First-principles data

substitutional carbon (C_O) with additional hydrogen near the a-HfO2/a-In3GaZn2O8 heterointerface, 6.4 Å into the amorphous In3GaZn2O8 from interface 2 / HISS (remark: one site in one model; includes a wider rearrangement of the stack; not checked against measurements) / E_bind of H (isolated-atom reference, positive = stable against loss of the atom), same charge +4 with and without the atom 0.77 eV
near-interface N dangling-bond defect (N bonded to two Si) with additional H in Si3N4/Si(001), 0.1 Å into the amorphous Si3N4 from interface 2 / r2SCAN (remark: one site in one model; a lower structure may be missing; not checked against measurements) / E_bind of H (isolated-atom reference, positive = stable against loss of the atom), same charge 0 with and without the atom 4.45 eV / binding energy Eb with respect to a free H atom (EF at the Si VBM, Eb > 0 if bound) 4.45 eV / binding energy relative to an isolated H atom with the Fermi level at Si midgap (positive = bound) 4.07 eV / binding energy relative to an isolated H atom with the Fermi level at the Si conduction band minimum (positive = bound) 3.69 eV
an O vacancy with added H near the interface of SiO2 on the polar faces of 4H-SiC, 0.7 Å into the amorphous SiO2 from interface 2, the C face, (000-1), of 4H-SiC against SiO2 / HISS (remark: one site in one model; not checked against measurements) / E_bind of H (isolated-atom reference, positive = stable against loss of the atom), same charge +1 with and without the atom 4.39 eV / E_bind of H (isolated-atom reference, positive = stable against loss of the atom), same charge 0 with and without the atom 2.40 eV / E_bind of H (isolated-atom reference, positive = stable against loss of the atom), same charge -1 with and without the atom 3.69 eV / H binding energy Eb (vs. free atom, positive = bound, EF at the 4H-SiC VBM) 4.13 eV / binding energy relative to an isolated H atom with the Fermi level at midgap of 4H-SiC (positive = bound) 2.40 eV / H binding energy Eb (free-atom reference, positive if bound, EF at the 4H-SiC CBM) 2.94 eV
an N vacancy with added H near the interface of Al2O3 on GaN(0001), 0.9 Å into the GaN from interface 2, the N face, (000-1), of GaN against Al2O3 / r2SCAN (remark: one site in one model; the passivant doesn't stay bonded at the defect; an unsure charge correction; not checked against measurements) / E_bind of H (isolated-atom reference, positive = stable against loss of the atom), same charge +2 with and without the atom 3.61 eV
N on O's site with added H near the interface of amorphous Al2O3 on amorphous In3GaZn2O8, 0.1 Å into the amorphous In3GaZn2O8 from interface 1 / r2SCAN (remark: one site in one model; not checked against measurements) / E_bind of H (isolated-atom reference, positive = stable against loss of the atom), same charge +1 with and without the atom 3.48 eV / E_bind of H (isolated-atom reference, positive = stable against loss of the atom), same charge 0 with and without the atom 4.42 eV / dissociation energy for release of a free H atom, EF = E_CBM of a-In3GaZn2O8 4.04 eV